Computed values

compound; symmetry; system; functional; mean density of states in a window of roughly ±0.4 eV centred on E_F [states/eV per atom]
TiZrCN; R3m, no. 160; Se substituting for N, 1/7 substitution; TM; 0.317